DFT results

Within rev-vdW-DF2, substitutional Ga at the Ru site 4.2 Å below the Al/Ru-terminated RuAl(110) surface is found to have a z(Ga) − z(top atoms of clean surface) of -4.15 angstrom, an off-site relaxation distance of gallium of 0.08 angstrom, a distance between Ga and the closest Al atom of 2.69 angstrom, a distance between Ga and the closest Ru atom of 2.83 angstrom, a Bader net atomic charge Q(Ga) of -0.47 e and a maximal displacement magnitude among host atoms of 0.17 angstrom.
the Fe + Cs system (two neutral atoms in free space) (lowest state found, impact parameter b = 0, vs. E_cm) was studied in scalar-relativistic CCSD(T) (remark: not checked against measurements), where its minimum interatomic separation R_min in a collision at 1 eV equals 2.237 angstrom, its minimum interatomic separation R_min in a collision at 30 eV equals 1.385 angstrom, its minimum interatomic separation R_min in a collision at 100 eV equals 1.102 angstrom, its minimum interatomic separation R_min in a collision at 300 eV equals 0.868 angstrom, its minimum interatomic separation R_min in a collision at 1000 eV equals 0.625 angstrom and its minimum interatomic separation R_min in a collision at 3000 eV equals 0.4487 angstrom.
MoBr4 adsorbate on the silicon-terminated (112) face of tetragonal-phase MoSi2 was studied in detailed balance with unit sticking on optB88-vdW//rev-vdW-DF2 (remark: the same calculation in rev-vdW-DF2 missed its lab check on binding energies), where its lg(k_des/s⁻¹) at T = 200 °C equals -12.8, its lg(k_des/s⁻¹) at T = 300 °C equals -7.5 and its lg(k_des/s⁻¹) at T = 400 °C equals -3.8.
Within r2SCAN-D4/SMD//B3LYP-D4, the Si–O bond-breaking reaction in aqueous HF2⁻ etching of strained SiO2, modeled at SiF2-O in the ring cluster SiF2O(SiH2O)2 (extra explicit H2O: 3, etchant: 1 M, path: second alternative to the lowest found, mechanism: associative) (remark: this method missed its lab check) is found to have an activation free energy at 25 °C (largest rise from the reactants or any earlier minimum) of 16.9 kJ/mol.